With r2SCAN, we obtain for HfTaFe4 (F-43m, #216) a bare plasma frequency ωpl of 3.55 eV, a √⟨v_F²⟩ of 3.41 ×10⁵ m/s, a λ × ρ0 of 13.9 ×10⁻¹⁶ Ω m² and a spin polarization P of the electric current of -16 %. Calculations on Pt6Ag5 (C2/m, #12) with r2SCAN yield a bare plasma frequency ωpl of 4.38 eV, a √⟨v_F²⟩ of 4.35 ×10⁵ m/s, a λ × ρ0 of 13.2 ×10⁻¹⁶ Ω m², a smallest principal plasma frequency of 3.00 eV, a ħω_p (max) of 5.94 eV and an electrical resistivity times electron mean free path (ρ·λ) for transport along the best axis of 7.61 ×10⁻¹⁶ Ω m². Calculations on Ba5SrAu4 (C2/m) with r2SCAN yield a bare plasma frequency ωpl of 2.31 eV, a √⟨v_F²⟩ of 3.66 ×10⁵ m/s, a λ × ρ0 of 35.3 ×10⁻¹⁶ Ω m², a smallest principal plasma frequency of 2.15 eV, a ħω_p (max) of 2.49 eV and an electrical resistivity times electron mean free path (ρ·λ) for transport along the best axis of 30.0 ×10⁻¹⁶ Ω m². With r2SCAN, we obtain for ScTiCu4 (P4/mmm) a bare plasma frequency ωpl of 3.14 eV, a √⟨v_F²⟩ of 4.68 ×10⁵ m/s, a λ × ρ0 of 24.4 ×10⁻¹⁶ Ω m², a smallest principal plasma frequency of 1.41 eV, a ħω_p (max) of 3.71 eV and an electrical resistivity times electron mean free path (ρ·λ) for transport along the best axis of 17.7 ×10⁻¹⁶ Ω m². With r2SCAN, we obtain for Mo2Ga2Al7 (C2/m, #12) a bare plasma frequency ωpl of 3.17 eV, a √⟨v_F²⟩ of 5.03 ×10⁵ m/s, a λ × ρ0 of 27.6 ×10⁻¹⁶ Ω m², a smallest principal plasma frequency of 1.87 eV, a ħω_p (max) of 3.98 eV and an electrical resistivity times electron mean free path (ρ·λ) for transport along the best axis of 18.8 ×10⁻¹⁶ Ω m². With r2SCAN, we obtain for PbAlTeO6 (P-31c, #163) a bare plasma frequency ωpl of 2.59 eV, a √⟨v_F²⟩ of 3.65 ×10⁵ m/s, a λ × ρ0 of 28.4 ×10⁻¹⁶ Ω m², a smallest principal plasma frequency of 2.30 eV, a ħω_p (max) of 3.09 eV and an electrical resistivity times electron mean free path (ρ·λ) for transport along the best axis of 21.4 ×10⁻¹⁶ Ω m². With r2SCAN, we obtain for IrPdAl2 (P4/mmm) a bare plasma frequency ωpl of 6.11 eV, a √⟨v_F²⟩ of 9.79 ×10⁵ m/s, a λ × ρ0 of 13.2 ×10⁻¹⁶ Ω m², a smallest principal plasma frequency of 5.38 eV, a ħω_p (max) of 7.36 eV and an electrical resistivity times electron mean free path (ρ·λ) for transport along the best axis of 9.98 ×10⁻¹⁶ Ω m². With r2SCAN, we obtain for Au8SnSb6 (P-1, #2) a bare plasma frequency ωpl of 3.35 eV, a √⟨v_F²⟩ of 5.83 ×10⁵ m/s, a λ × ρ0 of 27.2 ×10⁻¹⁶ Ω m², a smallest principal plasma frequency of 2.97 eV, a ħω_p (max) of 3.95 eV and an electrical resistivity times electron mean free path (ρ·λ) for transport along the best axis of 20.6 ×10⁻¹⁶ Ω m². Calculations on YZr2Cu4Ge4 (Immm) with r2SCAN yield a bare plasma frequency ωpl of 3.19 eV, a √⟨v_F²⟩ of 4.19 ×10⁵ m/s, a λ × ρ0 of 22.4 ×10⁻¹⁶ Ω m², a smallest principal plasma frequency of 2.57 eV, a ħω_p (max) of 3.67 eV and an electrical resistivity times electron mean free path (ρ·λ) for transport along the best axis of 15.2 ×10⁻¹⁶ Ω m². With r2SCAN, we obtain for Ba3Sr7Ca2 (P2/m) a bare plasma frequency ωpl of 1.07 eV, a √⟨v_F²⟩ of 1.75 ×10⁵ m/s, a λ × ρ0 of 83.8 ×10⁻¹⁶ Ω m², a smallest principal plasma frequency of 0.90 eV, a ħω_p (max) of 1.17 eV and an electrical resistivity times electron mean free path (ρ·λ) for transport along the best axis of 74.1 ×10⁻¹⁶ Ω m². Calculations on Zr9In2Sn (P4/mmm, #123) with r2SCAN yield a bare plasma frequency ωpl of 3.32 eV, a √⟨v_F²⟩ of 3.91 ×10⁵ m/s, a λ × ρ0 of 18.2 ×10⁻¹⁶ Ω m², a smallest principal plasma frequency of 3.20 eV, a ħω_p (max) of 3.38 eV and an electrical resistivity times electron mean free path (ρ·λ) for transport along the best axis of 17.4 ×10⁻¹⁶ Ω m². Calculations on Pd3CuAl4 (R3, #146) with r2SCAN yield a bare plasma frequency ωpl of 4.81 eV, a √⟨v_F²⟩ of 8.23 ×10⁵ m/s, a λ × ρ0 of 18.5 ×10⁻¹⁶ Ω m², a smallest principal plasma frequency of 4.39 eV, a ħω_p (max) of 5.01 eV and an electrical resistivity times electron mean free path (ρ·λ) for transport along the best axis of 16.9 ×10⁻¹⁶ Ω m². Calculations on SrPdZn2Sn (Imm2) with r2SCAN yield a bare plasma frequency ωpl of 4.80 eV, a √⟨v_F²⟩ of 7.30 ×10⁵ m/s, a λ × ρ0 of 17.1 ×10⁻¹⁶ Ω m², a smallest principal plasma frequency of 4.56 eV, a ħω_p (max) of 4.94 eV and an electrical resistivity times electron mean free path (ρ·λ) for transport along the best axis of 15.6 ×10⁻¹⁶ Ω m². With r2SCAN, we obtain for Sc2RhAl (Fm-3m, #225) a bare plasma frequency ωpl of 4.30 eV, a √⟨v_F²⟩ of 5.07 ×10⁵ m/s and a λ × ρ0 of 14.1 ×10⁻¹⁶ Ω m². Calculations on Zr4IrAu (P4/mmm, #123) with r2SCAN yield a bare plasma frequency ωpl of 3.62 eV, a √⟨v_F²⟩ of 4.05 ×10⁵ m/s, a λ × ρ0 of 16.9 ×10⁻¹⁶ Ω m², a smallest principal plasma frequency of 2.47 eV, a ħω_p (max) of 4.08 eV and an electrical resistivity times electron mean free path (ρ·λ) for transport along the best axis of 13.4 ×10⁻¹⁶ Ω m². With r2SCAN, we obtain for VWCr2 (Fm-3m, #225) a bare plasma frequency ωpl of 5.78 eV, a √⟨v_F²⟩ of 5.79 ×10⁵ m/s, a λ × ρ0 of 9.47 ×10⁻¹⁶ Ω m² and a spin polarization P of the electric current of -37 %.